Simulation summary

Formula & Case & Method & Remark & Result \\
\hline
clean InAs(110) surface & etch step Br2(g) → Br (on 1 As) + Br (on 1 In) (Br2 breaking its Br-Br bond), cell area 1.57 nm² & r2SCAN+rVV10 & the saddle may be that of another motion & scissile Br–Br bond length in the transition-state geometry 2.60 Å \\
Si(110) surface with each topmost Si atom bonded to one H atom & etch step Br2(g) → Br (on a further Si) + Br (on the site's own Si), with the surface's Si-Si parted, and Si-H formed (the first reaction of Br2 near the Si-H end group's bond of (*Si)(*SiH)2SiH), cell area 1.25 nm² & r2SCAN+rVV10 & - & scissile Br–Br bond length in the transition-state geometry 2.62 Å; lower limit for the imaginary reaction-coordinate frequency of the activated complex 276 cm-1 \\